According to PBEsol, an isolated sheet of ZrPt2Se3Te3 has a density of states within about 0.4 eV of the Fermi energy of 0.272 states/eV per atom.
According to PBEsol, neutral interstitial Ge in ordered PdNiGe0.5Si1.5 (Pm) (simulation box of 32 atoms) has a density of states within about 0.4 eV of the Fermi energy of 0.338 states/eV per atom.
According to LDA, ordered SnSTe0.5Se0.5 (P3m1) has a density of states within about 0.4 eV of the Fermi energy of 0.275 states/eV per atom.
At the r2SCAN level, Sn-site Pb (next to 6 Au) in AuCuSn2 (P-6m2) (substituted fraction x = 1/16) (remark: doubtful) shows a density of states within about 0.4 eV of the Fermi energy of 0.300 states/eV per atom.
According to SCAN, Co2PtPdSi2 (P-4m2) has a density of states within about 0.4 eV of the Fermi energy of 0.463 states/eV per atom.
At the r2SCAN level, Sn3ZnO4 (Cmmm) shows a density of states within about 0.4 eV of the Fermi energy of 0.213 states/eV per atom.
At the PBE+D3(BJ) level, a neutral Se-on-W antisite (site 1 of 3) in NbW3Se8 (Pmm2) (24-atom cell) shows a density of states within about 0.4 eV of the Fermi energy of 0.436 states/eV per atom.
At the r2SCAN level, a neutral Si antisite on the Ni site in CoNiSi4 (R-3m) (simulation box of 24 atoms) shows a density of states within about 0.4 eV of the Fermi energy of 0.235 states/eV per atom.